formula  symmetry  system  functional  E_vac − E_F [eV]
B2 YRh  Pm-3m  (110) surface, 9.6 Å film  DFT (PBEsol)  3.62